| formula | symmetry | functional | mean interatomic distance between zinc and its 16 nearest neighbouring atoms [Å] |
|---|---|---|---|
| Ag$_{4}$Cu$_{4}$ZnCd$_{3}$ | Pmm2 | DFT-PBEsol | 3.052 |